low-density a-InGaZnO4 model with ρ = 5.24 g·cm⁻³, O atom (bonded to 1 Ga and 1 Zn; to 1 In, 1 Ga and 1 Zn without the defect; 2.34 Å from the defect) at interstitial H (charge -1; as a hydroxyl; nearest metals Ga at 2.5 Å, In at 2.8 Å, Zn at 3.1 Å, Ga at 3.2 Å and Zn at 5.4 Å) / DFT-r2SCAN (remark: such values missed their lab check; a learned potential made the glass; it may ionize in a larger cell; metals trap two of the electrons, and in HSE06 such forms are almost never as stable as charge +1; includes a lasting rearrangement of the glass) / quadrupole coupling C_Q of ¹⁷O: 4.93 MHz / field-gradient asymmetry η: 0.67